When the band of the bend of OH bonded to Si (mixed with the Si-O stretch of OH bonded to Si; the lower in wavenumber of 2 such; 3 modes per cell) at the reacting site after the step Hf-O-H* + TiCl4 → Hf-O-TiCl3* + HCl (earlier: HfCl4 binds at O-H and loses Cl as HCl, then H2O replaces the grafted group's Cl with OH, releasing HCl (three times)) on α-cristobalite SiO2(101) surface with 4.9 single silanol groups per nm² (computational cell 1.6 nm² in area) is calculated with DFT (PBEsol) (remark: not checked against measurements; the product may have lower forms), the surface-normal component of the infrared intensity per cell is 130 km/mol.